First-principles data

Crystal & System & Theory & Remark & Length of each of the 3 shortest N–B contacts, counting neighbors of N and of its unrelaxed position [angstrom] & k$_{stretch}$(N–B) for the 3 nearest B neighbouring N or its starting site [eV/Å²] & Distance r(N–B) to the 4th nearest B (counting atoms neighbouring N or its site before relaxation) [angstrom] & N–B stretching force constant for the 4th nearest B among the neighbors of N and of its initial site [eV/Å²] \\
\hline
cubic AsB & nitrogen-for-arsenic substitution, defect charge -1, 1 unpaired spin, with off-site relaxation of N & HSE06 & from a small supercell, whose images affect the defect strongly & 1.56 & 9.8 & 2.82 & 0.2 \\